Calculated properties

[r²SCAN] ordered Hf0.25Ti0.75 (P63/mmc, no. 194): calculated band gap = 0.0 eV
[Boltzmann equation in the hybrid HSE06, with Pd's mass set to 195] half-Heusler BiPdLa, temperature: 300, mass of: Pd, mass: 195.0: share of the lattice thermal conductivity that is tunnelling between modes at 300 K by the Boltzmann equation in HSE06, with one element's mass changed = 1.89 %, share of the heat-carrying phonons' scattering that is by four-phonon collisions at 300 K by the Boltzmann equation in HSE06, with one element's mass changed = 12.6 %, free path beyond which half of the heat is carried at 300 K by the Boltzmann equation in HSE06, with one element's mass changed = 16.7 nm, lattice thermal conductivity along a at 300 K by the Boltzmann equation in HSE06, with one element's mass changed = 2.61 W/(m K), lattice thermal conductivity along b at 300 K by the Boltzmann equation in HSE06, with one element's mass changed = 2.61 W/(m K), lattice thermal conductivity along c at 300 K by the Boltzmann equation in HSE06, with one element's mass changed = 2.61 W/(m K)
[r²SCAN] BiAsO3 (Pna21): electronic permittivity by r2SCAN = 4.88
[r²SCAN] K7Pd6Se12BF4 (R3m, no. 160): density = 4.41 g/cm³, energy above competing phases = 52 meV/atom, cohesive energy = 3.60 eV/atom
[r²SCAN] Sn2MgSrO6 (R3, no. 146): bulk modulus = 131 GPa
[r2SCANh] AlBi3O6 (Cmc21, no. 36) (remark: without LO-TO splitting): highest zone-center phonon frequency = 767 cm-1
[HSE06+D3] Bi2Sn2Se5 (P-3m1): volume = 27 Å³/atom
[Eliashberg theory (on r2SCAN's linear response, with PBEsol's spin-orbit correction)] Rh2Te (I4/mmm, no. 139), spin-orbit: if heavy: coherence length without defects in r2SCAN, with any correction for spin-orbit coupling = 4184 nm, spread of the superconducting gap over the Fermi surface in r2SCAN, with any correction for spin-orbit coupling = 262 %, product of λ and the phonons' mean square energy in r2SCAN, with any correction for spin-orbit coupling = 66 meV²
[GGA-PBEsol] Tc2WV (Fm-3m, no. 225), (110) surface: surface energy = 3.2 J/m2
[HSE] scheelite-type SrMoO4 (I41/a): calculated least direct gap = 5.41 eV, density = 4.65 g/cm³, energy above competing phases = -267 meV/atom; vs experiment: density = 4.701 g/cm³ (tetragonal, 298 K)
[linear response in r2SCAN] Mo2VC2 (R-3m, no. 166): electron-phonon coupling λ = 0.68
[r²SCAN] Ba2WO5 (Cmc21): electronic permittivity = 3.61, lowest optical vibration at Γ = 24 cm⁻¹, highest vibration at Γ, with the longitudinal shift = 924 cm⁻¹, mean frequency of the polar vibrations = 115 cm⁻¹
[Boltzmann equation in PET-MAD, on a structure that the potential relaxed and DFT didn't] Al3CdCuSb2Te3 (P1, no. 1), temperature: 300: mean lattice thermal conductivity at 300 K by the Boltzmann equation in a learned potential = 6.69 W/(m K), lattice thermal conductivity in its best direction at 300 K by the Boltzmann equation in a learned potential = 7.03 W/(m K), lattice thermal conductivity in its worst direction at 300 K by the Boltzmann equation in a learned potential = 6.36 W/(m K), ratio of the best direction's lattice thermal conductivity to the worst's at 300 K by the Boltzmann equation in a learned potential = 1.11, mean lattice thermal conductivity with one isotope of each element at 300 K by the Boltzmann equation in a learned potential = 6.79 W/(m K), mean width of the phonons, as a share of their frequency, at 300 K by the Boltzmann equation in a learned potential = 1.23 %
[r²SCAN] CdAgPd2 (I4/mmm, no. 139), (100) surface: work function = 4.5 eV
[r²SCAN] InNb6Si (Pmna, no. 53): volume = 18 Å³/atom
[r²SCAN] AlTi4SiN2 (P-6m2, no. 187): volume = 13 Å³/atom
[r2SCAN+rVV10] Mo3Sb4AsTe2 (I4/mmm, no. 139): density = 8.56 g/cm³, energy above competing phases = 23 meV/atom, cohesive energy = 3.89 eV/atom
[r²SCAN] Mg2LuS3 (P-3m1, no. 164), (10-12) surface: surface energy = 0.6 J/m2
[Boltzmann equation in r2SCAN] ZrGe2O6 (P42/mnm, no. 136), temperature: 300: mean lattice thermal conductivity in r2SCAN at 300 K = 9.7 W/(m K), lattice thermal conductivity in its worst direction at 300 K by the Boltzmann equation in r2SCAN = 9.07 W/(m K), ratio of the best direction's lattice thermal conductivity to the worst's at 300 K by the Boltzmann equation in r2SCAN = 1.19, mean width of the phonons, as a share of their frequency, at 300 K by the Boltzmann equation in r2SCAN = 2.30 %, share of the lattice thermal conductivity that is tunnelling between modes at 300 K by the Boltzmann equation in r2SCAN = 8.00 %
[r²SCAN] Al2Si2O7 (P-1, no. 2), (010) surface: ionization energy = 8.5 eV
[Boltzmann equation in the hybrid HSE06] K2Cu3Se4O12 (P-1, no. 2), temperature: 300: mean width of the phonons, as a share of their frequency, at 300 K by the Boltzmann equation in HSE06 = 5.20 %, share of the lattice thermal conductivity that is tunnelling between modes at 300 K by the Boltzmann equation in HSE06 = 37.00 %
[r2SCAN+U] W4MgO12 (P1, no. 1): calculated band gap = 0.7 eV
[an index that was given by hand] Bi6PbS4 (R-3m, no. 166), gap: HSE06, wavelength: 365, period: 100, width: 30, height: 150 (remark: with an index that was given by hand): wire-grid extinction ratio at 365 nm = 61.3 dB, wire-grid transmittance at 365 nm = 58 %, film's refractive index n at 365 nm = 4.01, film's extinction coefficient k at 365 nm = 2.56
[HSE] InGe2As (Pmm2): calculated least direct gap = 0.32 eV
[r2SCAN+rVV10] CeOBr2 (P63/mmc, no. 194), (0001) surface: surface energy = 0.1 J/m2
[r2SCAN+U] Rh2GaFe2LiO8 (P43212, no. 96): largest atomic moment = 3.74 μB, magnetisation = 0.00 T, lead of parallel spins over the best other order = -19 meV per magnetic atom
[r2SCAN+U+rVV10] ordered Cs0.5Na0.5FeSiO4 (P21, no. 4): density = 3.69 g/cm³, energy above competing phases = 41 meV/atom
[GGA-PBEsol] OsYSi3 (I4mm, no. 107), (101) surface: surface energy = 1.6 J/m2
[r²SCAN] PdNdSb2 (P4/nmm, no. 129), (102) surface: surface energy = 0.8 J/m2
[r²SCAN] ordered Hf0.5Zr0.5As (R-3m, no. 166): net magnetic moment = 0.0 μB/atom
[r2SCAN+rVV10] Al2MgSiP4 (Pmn21, no. 31), (010) surface: surface energy = 0.9 J/m2
[r2SCAN+rVV10] bismuth tellurochloride (BiTeCl) (P63mc, no. 186): net magnetic moment = 0.0 μB/atom